Simulation summary

According to transition-state theory on r2SCAN+rVV10, one H2 molecule in amorphous porous organosilicate (SiCOH) with a 2:3 molar ratio of methyl groups to silicon (Si27C18O45H54 structural model) (bottleneck geometry for a single cell: centre to nearest atom of the empty glass 2.56 Å, shortest guest–glass separation H···H 2.64 Å) (remark: not checked against measurements; the glass is a bond-switching model; may be far too high, as there is hardly a barrier; uncertain by an order of magnitude or more; a real film may be far more permeable) has a base-10 logarithm of the gas permeability of that cell in mol/(m·s·Pa) at 25 °C in the dilute limit of -11.4, a base-10 logarithm of the gas permeability of that cell in mol/(m·s·Pa) at 200 °C in the dilute limit of -11.4 and a base-10 logarithm of the gas permeability of that cell in mol/(m·s·Pa) at 400 °C in the dilute limit of -11.3.
At the transition-state theory on r2SCAN+rVV10 level, one H2 molecule in amorphous SiO2 of ordinary density, built by bond switching (remark: this method missed its lab check on average over such films; the glass is a bond-switching model; uncertain by an order of magnitude or more; this model of silica is too open, and so too permeable; in some cells what the saddle joins is unconfirmed) shows a log10 permeability in mol/(m s Pa) at 25 °C (dilute-gas limit, median of 5 cells) of -16.7, a log10 permeability in mol/(m s Pa) at 200 °C (dilute-gas limit, median of 5 cells) of -15.3, a log10 permeability in mol/(m s Pa) at 400 °C (dilute-gas limit, median of 5 cells) of -14.6 and a log10 permeability in mol/(m s Pa) at 900 °C (dilute-gas limit, median of 5 cells) of -13.7.